At the PBEsol on r2SCAN geometries level, a hafnium substitutional on niobium in niobium monocarbide (Fm$\bar{3}$m, cubic) (remark: not checked against measurements; the ideal crystal is unstable in this method) shows a Hf impurity formation energy, referenced to bulk Hf and bulk Nb of -0.82 eV.

At the r2SCAN+rVV10 on rev-vdW-DF2 geometries level, an ordered monolayer of the phosphonic acid C10H6F17O3P (R-PO(OH)2 → RPO3H* + ½ H2, R = 1H,1H,2H,2H-perfluorodecyl) on bare Re(0001) (2.54 molecules per nm², 1 per cell) (remark: this kind of calculation missed its lab check; such changes were mostly too negative) shows a Φ$_{coated}$ − Φ$_{uncoated}$ of -0.53 eV.

According to r2SCAN+rVV10, one Xe atom in amorphous GeSe2 (at one cell's bottleneck, centred 2.5 Å from the nearest atom of the undisturbed glass, closest contact Xe to Se 3.16 Å, at the transition state) (remark: a learned potential made the glass; the top is approximate, as no saddle converged) has a Bader effective charge of xenon of 0.01 e, a largest shift in position of a host atom of 1.13 angstrom and an energy cost of deforming the glass of 0.96 eV.

According to PBEsol ΔSCF on r2SCAN+rVV10 geometries, a surface O atom (bonded to Si, and to Zr of the adsorbate; 0.4 Å below the adsorbate-free surface's top heavy atom) beside the adsorbed product of the step O-Zr(NMe2)3* + H → O-Zr(NMe2)2(NMeCH2)* + H2 (earlier: Zr(NMe2)4 binds at O-H and loses NMe2 as HNMe2) on hydroxylated α-cristobalite SiO$_{2}$(101) (single silanols, 4.9 OH/nm²) (coverage 0.61 per nm²) (remark: its lab check passed, but had no case like this; the product may have lower forms) has a binding energy E$_{b}$ of the oxygen 1s level with respect to the vacuum level of the surface without adsorbates (calibrated to one measured line) of 536.20 eV and an O 1s chemical shift referenced to the substrate's own O 1s line of -1.74 eV.

At the HSE06 ΔSCF level, a Si atom (bonded to 1 F at 1.60 Å and 3 Si at 2.34 to 2.36 Å; bonded to the added F; 0.8 Å into the Si0.75Ge0.25 from the interface) at a Si dangling bond (backed by three Si, a centre of the Pb family) with added F (charge 0; 0.1 Å into the Si0.75Ge0.25 from the interface) in a stack of SiO$_{2}$/Si$_{0.75}$Ge$_{0.25}$(110) stack with the Si$_{0.75}$Ge$_{0.25}$ coherently strained to silicon (remark: atoms' shifts narrowly missed their lab check; one small model of the interface; the frozen core made Si's shifts 12% too large in test molecules) shows a defect-induced shift in the Si 2p binding energy of the same atom of 1.03 eV.

According to RPBE//rev-vdW-DF2, SiH$_{3}$N(CH$_{3}$)$_{2}$* → N(CH$_{3}$)$_{2}$* + SiH$_{3}$* on silicon-terminated tetragonal MoSi$_{2}$(112) with 8.1 preadsorbed Cl/nm² (1.24 nm² cell) (remark: the layer has a lower arrangement that the search missed; the surface itself rearranges; the layer rearranges into a higher form than its reference, and a lower one may exist; may include a further rebuilding of the surface) has an E$_{TS}$ relative to the gas-phase reactant of 4.79 eV.

According to r2SCAN+rVV10, an O vacancy near the monoclinic-HfO$_{2}$(001)/amorphous-SiO$_{2}$ interface (0.8 Å into the monoclinic HfO2 from interface 2, total charge 0, reaction: among the atoms of the O vacancy + H2, a step that forms Hf-H) (remark: one path at one site in one model; a more direct path may be much lower; a doubtful saddle; no saddle lies above both ends; not checked against measurements) has an energy of the transition state with respect to the neutral site plus free H$_{2}$ of -0.54 eV.

At the RPBE//rev-vdW-DF2 level, atomic H adsorbed on Ru(0001) precovered with 1.9 (MeCp) per nm² (1.59 nm² cell) (remark: the same calculation in rev-vdW-DF2 missed its lab check on clean surfaces; the clean surface's cell may differ in width) shows a change in E$_{ads}$ with respect to the pristine surface (positive = less strongly bound) of 0.01 eV.

According to r2SCAN+rVV10, the etch step (*Ge)2(*GeH)Ge(SH) + H2O(g) + H2O(g) → (*Ge)2Ge(OH)(SH) + *GeH2 + H2O(g) (H2O breaking the Ge-Ge dimer bond, with a second H2O as the proton's relay) on one-SH-one-H-per-dimer Ge(100)-(2×1) with all SH on the same side of the row (at a site where one Ge atom starts bonded to S at 2.26, Ge at 2.45, Ge at 2.46, Ge at 2.50 Å, 1.28 nm² cell) (remark: not checked against measurements) has a coadsorption energy of the two molecules before reaction (negative = bound) of -1.07 eV, a reaction energy from the separated reactants to the separated products of -0.06 eV, a reaction energy to the adsorbed products, referenced to the separated reactants, excluding desorption of -0.45 eV and an E$_{des}$ of the gaseous product of 0.39 eV.

At the HSE06+D3(BJ)//r2SCAN+rVV10 level, a cluster of 4 Nb atoms on a WS$_{2}$ monolayer (unreacted with the surface) (remark: the same calculation in r2SCAN+rVV10 missed its lab check) shows an E$_{upright}$/heaped − E$_{flat}$ of -0.91 eV.

At the r2SCAN+rVV10 level, an MFM capacitor at 0 V (ferroelectric: Pca21 Hf$_{0.5}$Zr$_{0.5}$O$_{2}$ (111), both electrodes: Pt (111)) (6 cation planes thick, ordered alloy, fcc Pt strained to fit the film, abrupt single-domain model, polarization counted from cubic fluorite, with Si in place of all the outermost cations at its top interface, polarized toward the top interface) (remark: not checked against measurements) shows an average out-of-plane polar cation–anion displacement in the bulk of 0.17 angstrom.

At the DD-r2SCAN level, a pair made of a lanthanum substitutional on calcium and a sodium substitutional on calcium in alpha-calcium fluoride (in its lowest form at each charge) (remark: the supercell may bias an open shell's anisotropy; not checked against measurements) shows a minimum dE_f/dε over defect orientations for biaxial tensile strain in the (001) plane, q = +1, E$_{F}$ at the VBM of -144 meV/%, a biaxial strain coefficient of the defect formation energy ((001) plane, tensile positive), highest value over all orientations, charge state +1, Fermi energy at the valence-band edge of -81 meV/%, a lowest slope of formation energy vs. tensile strain among defect orientations, uniaxial stress along [110], charge +1, Fermi level at the valence band maximum of -44 meV/% and a max. dE_f/dε over orientations (uniaxial stress ∥ [110], tensile ε > 0, q = +1, E$_{F}$ = E$_{VBM}$) of -22 meV/%.

At the LAK on r2SCAN geometries level, an In atom (bonded to 5 O; 3.72 Å from the defect) at an O vacancy with one H 3.3 Å away (charge -1; as H on metal; the missing O was bonded to 1 In and 2 Ga; the metals nearest to the vacant site are In at 1.5 Å, Ga at 1.7 Å, Ga at 2.7 Å, Ga at 3.5 Å and In at 3.7 Å) in amorphous In-Ga oxide (In:Ga = 1:1) (remark: such values missed their lab check, which had only other elements; a learned potential made the glass; metals trap two of the electrons, and in HSE06 such forms are almost never as stable as charge +1) shows a C_Q(¹¹⁵In) of 148 MHz.

At the transition-state theory on PBEsol level, one Pt adatom at the A step of Pd(111), the step with a square microfacet (remark: the same calculation in r2SCAN+rVV10 missed its lab check on barriers; the adatom is metastable, as it's lower once it enters or rearranges the surface) shows a single-path rate of terrace migration by hopping at 25 °C of 4.4e+09 s⁻¹, a single-path rate of terrace migration by hopping at 100 °C of 1.5e+10 s⁻¹ and a single-path rate of terrace migration by hopping at 250 °C of 5.8e+10 s⁻¹.

According to GGA-PBEsol, O_1 on W(211) has a minimum adatom–W distance in the ground-state adsorption geometry of 1.92 angstrom, an adsorption height at the most stable site, measured from the clean surface's topmost atom of 1.46 angstrom, a Bader charge q in the most favorable site of -1.05 e and an adatom spin moment magnitude (Hirshfeld) at the preferred adsorption site of 0.00 μ_B.

At the LDA on rescaled PBEsol geometries level, a (221)-oriented surface of platinum (Fm$\bar{3}$m, cubic) (unreconstructed, vicinal to (111)) (remark: not checked against measurements) shows a workfunction of 5.84 eV. Experiment gives Pt (fcc (A1), Fm-3m) a work function of 5.3 eV (thermionic).